Calculated properties

1. gas-phase reaction Sn(OiPr)4 + H2S → Sn(OiPr)3(SH) + iPrOH: transition-state theory on ωB97M-V//PBE0-D3(BJ) (remark: not checked against measurements; the barrier from the reactants' complex may be much higher) base-10 logarithm of the per-molecule reaction rate in s⁻¹ at 200 °C and p(co-reactant) = 100 Pa 1.6, base-10 logarithm of the per-molecule reaction rate in s⁻¹ at 300 °C and p(co-reactant) = 100 Pa 1.8, base-10 logarithm of the per-molecule reaction rate in s⁻¹ at 400 °C and p(co-reactant) = 100 Pa 2.0
2. gas-phase reaction SeMe2 + NH3 → SeMe(NH2) + CH4: transition-state theory on CCSD(T)//ωB97M-V (remark: not checked against measurements; the barrier from the reactants' complex may be much higher) base-10 logarithm of the per-molecule reaction rate in s⁻¹ at 200 °C and p(co-reactant) = 100 Pa -37.4, base-10 logarithm of the per-molecule reaction rate in s⁻¹ at 300 °C and p(co-reactant) = 100 Pa -30.3, base-10 logarithm of the per-molecule reaction rate in s⁻¹ at 400 °C and p(co-reactant) = 100 Pa -25.3
3. gas-phase reaction SiHMe(OEt)2 + NH3 → SiH(NH2)(OEt)2 + CH4: transition-state theory on r2SCAN-D4//PBE0-D3(BJ) (remark: not checked against measurements; the barrier from the reactants' complex may be much higher) base-10 logarithm of the per-molecule reaction rate in s⁻¹ at 200 °C and p(co-reactant) = 100 Pa -18.7, base-10 logarithm of the per-molecule reaction rate in s⁻¹ at 300 °C and p(co-reactant) = 100 Pa -15.2, base-10 logarithm of the per-molecule reaction rate in s⁻¹ at 400 °C and p(co-reactant) = 100 Pa -12.7
4. gas-phase reaction Si(nPr)(OMe)3 + HF → Si(nPr)F(OMe)2 + MeOH: transition-state theory on CCSD(T)//PBE0-D3(BJ) (remark: not checked against measurements; the barrier from the reactants' complex may be much higher) base-10 logarithm of the per-molecule reaction rate in s⁻¹ at 200 °C and p(co-reactant) = 100 Pa -4.7, base-10 logarithm of the per-molecule reaction rate in s⁻¹ at 300 °C and p(co-reactant) = 100 Pa -3.5, base-10 logarithm of the per-molecule reaction rate in s⁻¹ at 400 °C and p(co-reactant) = 100 Pa -2.7
5. gas-phase reaction IrCl3 + NH3 → IrCl2(NH2) + HCl: transition-state theory on ωB97M-V//PBE0-D3(BJ) (remark: not checked against measurements; the products need a change of spin; the barrier from the reactants' complex may be much higher) base-10 logarithm of the per-molecule reaction rate in s⁻¹ at 200 °C and p(co-reactant) = 100 Pa 2.2, base-10 logarithm of the per-molecule reaction rate in s⁻¹ at 300 °C and p(co-reactant) = 100 Pa 2.4, base-10 logarithm of the per-molecule reaction rate in s⁻¹ at 400 °C and p(co-reactant) = 100 Pa 2.5
6. gas-phase reaction Rh(iPr-amd)3 + NH3 → Rh(NH2)(iPr-amd)2 + HiPr-amd, iPr-amd: N,N'-diisopropylacetamidinato: transition-state theory on r2SCAN-D4//PBE0-D3(BJ) (remark: not checked against measurements; the saddle lies below the separated products; the barrier from the reactants' complex may be much higher) base-10 logarithm of the per-molecule reaction rate in s⁻¹ at 200 °C and p(co-reactant) = 100 Pa -1.7, base-10 logarithm of the per-molecule reaction rate in s⁻¹ at 300 °C and p(co-reactant) = 100 Pa 0.6, base-10 logarithm of the per-molecule reaction rate in s⁻¹ at 400 °C and p(co-reactant) = 100 Pa 1.5
7. gas-phase reaction SnBr4 + NH3 → SnBr3(NH2) + HBr: transition-state theory on PBE0-D3(BJ) (remark: not checked against measurements; the saddle lies below the separated products; the barrier from the reactants' complex may be much higher) base-10 logarithm of the per-molecule reaction rate in s⁻¹ at 200 °C and p(co-reactant) = 100 Pa -3.8, base-10 logarithm of the per-molecule reaction rate in s⁻¹ at 300 °C and p(co-reactant) = 100 Pa -2.5, base-10 logarithm of the per-molecule reaction rate in s⁻¹ at 400 °C and p(co-reactant) = 100 Pa -1.6
8. gas-phase reaction Ir(acac)(CO)2 + H2 → IrH(CO)2 + Hacac, acac: acetylacetonato: transition-state theory on ωB97M-V//PBE0-D3(BJ) (remark: not checked against measurements; the saddle lies below the separated products; oxidative addition wasn't searched) base-10 logarithm of the per-molecule reaction rate in s⁻¹ at 200 °C and p(co-reactant) = 100 Pa -9.6, base-10 logarithm of the per-molecule reaction rate in s⁻¹ at 300 °C and p(co-reactant) = 100 Pa -7.1, base-10 logarithm of the per-molecule reaction rate in s⁻¹ at 400 °C and p(co-reactant) = 100 Pa -5.4
9. gas-phase reaction TeCl2 + H2O → TeCl(OH) + HCl: transition-state theory on ωB97M(2)//PBE0-D3(BJ) (remark: not checked against measurements; the barrier from the reactants' complex may be much higher) base-10 logarithm of the per-molecule reaction rate in s⁻¹ at 200 °C and p(co-reactant) = 100 Pa -3.5, base-10 logarithm of the per-molecule reaction rate in s⁻¹ at 300 °C and p(co-reactant) = 100 Pa -2.5, base-10 logarithm of the per-molecule reaction rate in s⁻¹ at 400 °C and p(co-reactant) = 100 Pa -1.7
10. gas-phase reaction Zn(NEtMe)2 + H2S → Zn(NEtMe)(SH) + HNEtMe: transition-state theory on r2SCAN-D4//PBE0-D3(BJ) (remark: not checked against measurements; the reactants first form a complex; the barrier from the reactants' complex may be much higher) base-10 logarithm of the per-molecule reaction rate in s⁻¹ at 200 °C and p(co-reactant) = 100 Pa 4.5, base-10 logarithm of the per-molecule reaction rate in s⁻¹ at 300 °C and p(co-reactant) = 100 Pa 4.1, base-10 logarithm of the per-molecule reaction rate in s⁻¹ at 400 °C and p(co-reactant) = 100 Pa 3.8
11. gas-phase reaction Hf(NEtMe)4 + H2S → Hf(NEtMe)3(SH) + HNEtMe: transition-state theory on ωB97M-V//PBE0-D3(BJ) (remark: not checked against measurements; the barrier from the reactants' complex may be much higher) base-10 logarithm of the per-molecule reaction rate in s⁻¹ at 200 °C and p(co-reactant) = 100 Pa 0.5, base-10 logarithm of the per-molecule reaction rate in s⁻¹ at 300 °C and p(co-reactant) = 100 Pa 0.7, base-10 logarithm of the per-molecule reaction rate in s⁻¹ at 400 °C and p(co-reactant) = 100 Pa 0.9
12. gas-phase reaction WCp2H2 + H2O → WCpH2(OH) + CpH: transition-state theory on ωB97M-V//PBE0-D3(BJ) (remark: not checked against measurements; the barrier from the reactants' complex may be much higher) base-10 logarithm of the per-molecule reaction rate in s⁻¹ at 200 °C and p(co-reactant) = 100 Pa -17.8, base-10 logarithm of the per-molecule reaction rate in s⁻¹ at 300 °C and p(co-reactant) = 100 Pa -14.2, base-10 logarithm of the per-molecule reaction rate in s⁻¹ at 400 °C and p(co-reactant) = 100 Pa -11.7
13. gas-phase reaction WF4 + NH3 → WF3(NH2) + HF: transition-state theory on ωB97M-V//PBE0-D3(BJ) (remark: not checked against measurements; spin-contaminated; the barrier from the reactants' complex may be much higher) base-10 logarithm of the per-molecule reaction rate in s⁻¹ at 200 °C and p(co-reactant) = 100 Pa -3.7, base-10 logarithm of the per-molecule reaction rate in s⁻¹ at 300 °C and p(co-reactant) = 100 Pa -2.5, base-10 logarithm of the per-molecule reaction rate in s⁻¹ at 400 °C and p(co-reactant) = 100 Pa -1.7
14. the gas-phase reaction Hf(NEtMe)4 + NH3 → Hf(NH2)(NEtMe)3 + HNEtMe: transition-state theory on ωB97M(2)//PBE0-D3(BJ) (remark: not checked against measurements; the barrier from the reactants' complex may be much higher) base-10 logarithm of the per-molecule reaction rate in s⁻¹ at 200 °C and p(co-reactant) = 100 Pa 0.3, base-10 logarithm of the per-molecule reaction rate in s⁻¹ at 300 °C and p(co-reactant) = 100 Pa 0.6, base-10 logarithm of the per-molecule reaction rate in s⁻¹ at 400 °C and p(co-reactant) = 100 Pa 0.9
15. the gas-phase reaction SiMe2(OMe)2 + NH3 → SiMe(NH2)(OMe)2 + CH4: transition-state theory on ωB97M-V//PBE0-D3(BJ) (remark: not checked against measurements; the barrier from the reactants' complex may be much higher) base-10 logarithm of the per-molecule reaction rate in s⁻¹ at 200 °C and p(co-reactant) = 100 Pa -20.3, base-10 logarithm of the per-molecule reaction rate in s⁻¹ at 300 °C and p(co-reactant) = 100 Pa -16.4, base-10 logarithm of the per-molecule reaction rate in s⁻¹ at 400 °C and p(co-reactant) = 100 Pa -13.5
16. the gas-phase reaction SiCl4 + H2O → SiCl3(OH) + HCl: transition-state theory on ωB97M(2)//PBE0-D3(BJ) (remark: not checked against measurements; the barrier from the reactants' complex may be much higher) base-10 logarithm of the per-molecule reaction rate in s⁻¹ at 200 °C and p(co-reactant) = 100 Pa -7.4, base-10 logarithm of the per-molecule reaction rate in s⁻¹ at 300 °C and p(co-reactant) = 100 Pa -5.6, base-10 logarithm of the per-molecule reaction rate in s⁻¹ at 400 °C and p(co-reactant) = 100 Pa -4.2
17. gas-phase reaction Rh(MeCp)(C2H4)2 + NH3 → Rh(NH2)(C2H4)2 + MeCpH: transition-state theory on CCSD(T)//PBE0-D3(BJ) (remark: not checked against measurements; the saddle lies below the separated products; the barrier from the reactants' complex may be much higher) base-10 logarithm of the per-molecule reaction rate in s⁻¹ at 200 °C and p(co-reactant) = 100 Pa -16.9, base-10 logarithm of the per-molecule reaction rate in s⁻¹ at 300 °C and p(co-reactant) = 100 Pa -13.6, base-10 logarithm of the per-molecule reaction rate in s⁻¹ at 400 °C and p(co-reactant) = 100 Pa -11.3
18. gas-phase reaction BiCl3 + H2O → BiCl2(OH) + HCl: transition-state theory on r2SCAN-D4//PBE0-D3(BJ) (remark: not checked against measurements; the saddle lies below the separated products; the barrier from the reactants' complex may be much higher) base-10 logarithm of the per-molecule reaction rate in s⁻¹ at 200 °C and p(co-reactant) = 100 Pa 0.1, base-10 logarithm of the per-molecule reaction rate in s⁻¹ at 300 °C and p(co-reactant) = 100 Pa 0.6, base-10 logarithm of the per-molecule reaction rate in s⁻¹ at 400 °C and p(co-reactant) = 100 Pa 1.0
19. gas-phase reaction WCl5 + NH3 → WCl4(NH2) + HCl: transition-state theory on r2SCAN-D4//PBE0-D3(BJ) (remark: not checked against measurements; spin-orbit coupling is treated only roughly; the barrier from the reactants' complex may be much higher) base-10 logarithm of the per-molecule reaction rate in s⁻¹ at 200 °C and p(co-reactant) = 100 Pa 1.1, base-10 logarithm of the per-molecule reaction rate in s⁻¹ at 300 °C and p(co-reactant) = 100 Pa 1.4, base-10 logarithm of the per-molecule reaction rate in s⁻¹ at 400 °C and p(co-reactant) = 100 Pa 1.6
20. gas-phase reaction TiCp2Me2 + H2O → TiCpMe2(OH) + CpH: transition-state theory on CCSD(T)//PBE0-D3(BJ) (remark: not checked against measurements; the barrier from the reactants' complex may be much higher) base-10 logarithm of the per-molecule reaction rate in s⁻¹ at 200 °C and p(co-reactant) = 100 Pa -9.3, base-10 logarithm of the per-molecule reaction rate in s⁻¹ at 300 °C and p(co-reactant) = 100 Pa -7.2, base-10 logarithm of the per-molecule reaction rate in s⁻¹ at 400 °C and p(co-reactant) = 100 Pa -5.6
21. the gas-phase reaction IrI3 + NH3 → IrI2(NH2) + HI: transition-state theory on ωB97M(2)//PBE0-D3(BJ) (remark: not checked against measurements; a ground state's spin is unsure; the products need a change of spin; the barrier from the reactants' complex may be much higher) base-10 logarithm of the per-molecule reaction rate in s⁻¹ at 200 °C and p(co-reactant) = 100 Pa -3.3, base-10 logarithm of the per-molecule reaction rate in s⁻¹ at 300 °C and p(co-reactant) = 100 Pa -2.3, base-10 logarithm of the per-molecule reaction rate in s⁻¹ at 400 °C and p(co-reactant) = 100 Pa -1.5
22. gas-phase reaction MgCp2 + NH3 → MgCp(NH2) + CpH: transition-state theory on ωB97M-V//PBE0-D3(BJ) (remark: not checked against measurements; the saddle lies below the separated products; the barrier from the reactants' complex may be much higher) base-10 logarithm of the per-molecule reaction rate in s⁻¹ at 200 °C and p(co-reactant) = 100 Pa -5.6, base-10 logarithm of the per-molecule reaction rate in s⁻¹ at 300 °C and p(co-reactant) = 100 Pa -4.0, base-10 logarithm of the per-molecule reaction rate in s⁻¹ at 400 °C and p(co-reactant) = 100 Pa -2.8
23. gas-phase reaction GaH3 + H2S → GaH2(SH) + H2: transition-state theory on PBE0-D3(BJ) (remark: not checked against measurements; the barrier from the reactants' complex may be much higher) base-10 logarithm of the per-molecule reaction rate in s⁻¹ at 200 °C and p(co-reactant) = 100 Pa 1.7, base-10 logarithm of the per-molecule reaction rate in s⁻¹ at 300 °C and p(co-reactant) = 100 Pa 2.1, base-10 logarithm of the per-molecule reaction rate in s⁻¹ at 400 °C and p(co-reactant) = 100 Pa 2.3
24. gas-phase reaction ZnMe2 + H2S → ZnMe(SH) + CH4: transition-state theory on CCSD(T)//PBE0-D3(BJ) (remark: not checked against measurements; the barrier from the reactants' complex may be much higher) base-10 logarithm of the per-molecule reaction rate in s⁻¹ at 200 °C and p(co-reactant) = 100 Pa -5.6, base-10 logarithm of the per-molecule reaction rate in s⁻¹ at 300 °C and p(co-reactant) = 100 Pa -4.0, base-10 logarithm of the per-molecule reaction rate in s⁻¹ at 400 °C and p(co-reactant) = 100 Pa -2.8